formula, symmetry, functional, result
Ba6Pd2Cu, C2/m, r²SCAN+rVV10, modulus of the copper nuclear quadrupole coupling e²Qq/h 4.00 MHz; Cu NQR frequency ν_NQR (highest line) 2.13 MHz
tetragonal Bi2IrSc4, I4/mcm, DFT (r2SCAN), modulus of the iridium nuclear quadrupole coupling e²Qq/h 413 MHz; Ir NQR frequency ν_NQR (highest line) 207 MHz; (V_xx − V_yy)/V_zz at the Bi site 0.06
tetragonal ZnIr2Mo, P4/mmm, DFT (r2SCAN), modulus of the iridium nuclear quadrupole coupling e²Qq/h 308 MHz; Ir NQR frequency ν_NQR (highest line) 154 MHz
Ba2Au6InSi, R-3m, DFT (r2SCAN), modulus of the gold nuclear quadrupole coupling e²Qq/h 253 MHz; Au NQR frequency ν_NQR (highest line) 127 MHz
CaCoC2, Amm2, DFT (r2SCAN), modulus of the cobalt nuclear quadrupole coupling e²Qq/h 86.0 MHz; Co NQR frequency ν_NQR (highest line) 16.7 MHz; V_zz(C) -3.72 ×10²¹ V/m²; (V_xx − V_yy)/V_zz at the C site 0.78
tetragonal Pt4TaCa2Ge3, P-4m2, DFT (r2SCAN), modulus of the tantalum nuclear quadrupole coupling e²Qq/h 78.4 MHz; Ta NQR frequency ν_NQR (highest line) 16.8 MHz
tetragonal Ir2KF11, I4/mcm, DFT (r2SCAN), modulus of the iridium nuclear quadrupole coupling e²Qq/h 32.9 MHz; Ir NQR frequency ν_NQR (highest line) 16.6 MHz
trigonal PaHgRbCl6, P-31c, r²SCAN+rVV10, modulus of the mercury nuclear quadrupole coupling e²Qq/h 22.1 MHz; Hg NQR frequency ν_NQR (highest line) 11.0 MHz
rhombohedral Zn12Au6Ba, R-3m, DFT (r2SCAN), modulus of the gold nuclear quadrupole coupling e²Qq/h 109 MHz; Au NQR frequency ν_NQR (highest line) 60.5 MHz
monoclinic Fe2HgRbCl8, C2/m, r²SCAN+U+rVV10, modulus of the mercury nuclear quadrupole coupling e²Qq/h 78.3 MHz; Hg NQR frequency ν_NQR (highest line) 41.6 MHz
Ce2GeNbN5, Cmc21, DFT (r2SCAN), modulus of the niobium nuclear quadrupole coupling e²Qq/h 38.7 MHz; Nb NQR frequency ν_NQR (highest line) 6.45 MHz
tetragonal IrMg2Ge2, P4/mbm, DFT (r2SCAN), modulus of the iridium nuclear quadrupole coupling e²Qq/h 584 MHz; Ir NQR frequency ν_NQR (highest line) 292 MHz
monoclinic IrCo, C2/m, DFT (r2SCAN), modulus of the iridium nuclear quadrupole coupling e²Qq/h 129 MHz; Ir NQR frequency ν_NQR (highest line) 67.3 MHz
Ca2IrC, P4/mmm, DFT (r2SCAN), modulus of the iridium nuclear quadrupole coupling e²Qq/h 1751 MHz; Ir NQR frequency ν_NQR (highest line) 876 MHz
SrAu2Zn, R-3m, DFT (r2SCAN), modulus of the gold nuclear quadrupole coupling e²Qq/h 274 MHz; Au NQR frequency ν_NQR (highest line) 137 MHz
tetragonal Ga3Ir4Sc, P4/mmm, DFT (r2SCAN), modulus of the iridium nuclear quadrupole coupling e²Qq/h 195 MHz; Ir NQR frequency ν_NQR (highest line) 99.1 MHz